Simulation summary

Formula & Space group & System & Functional & Result \\
\hline
In5LiS4Se4 & P-42m & +1% uniaxial strain along [110] & GW (G0W0@HSE06) & computed VBM–CBM gap 2.47 eV \\
C5H10N2NiO8 & P-1 & - & DFT-LDA & maximum local spin moment 1.551 μB \\